Calculated properties

1. Ba2YGaS5 [Cmc21]: r2SCAN+rVV10 shifted to the HSE06 gap long-wavelength refractive index 2.27, electronic part of the relative permittivity (ε_el) 5.14, optical constant n at 589 nm 2.37, Δn (long-wavelength limit) 0.061, Δn at 589 nm 0.075, direct absorption edge (α = 1 μm⁻¹) 2.84 eV
2. TaOF₃ (tantalum oxytrifluoride) [No. 136]: r2SCAN+rVV10 tantalum electric field gradient (V_zz) -45.6 ×10²¹ V/m², electric field gradient asymmetry η at the tantalum nucleus 0.08, Ta quadrupolar coupling magnitude 3493 MHz, frequency of the uppermost Ta NQR line 748 MHz, oxygen electric field gradient (V_zz) 1.61 ×10²¹ V/m², electric field gradient asymmetry η at the oxygen nucleus 0.34
3. La₂Pt₄Al₃Ge [No. 115]: r²SCAN unscreened free-carrier plasma energy ħω_p 4.32 eV, smallest principal Drude plasma energy ħω_p 2.49 eV, lowest-energy plasmon 13.68 eV, localized surface plasmon resonance quality factor −ε_1/ε_2 at 633 nm 0.43, solar absorptivity of the opaque material 39 %, visible light transmission (VLT) through a 10 nm film 34 %
4. ordered W₀.₂₅Mo₀.₇₅ [No. 123]: r²SCAN ρ × λ (worst axis) 7.68 ×10⁻¹⁶ Ω m²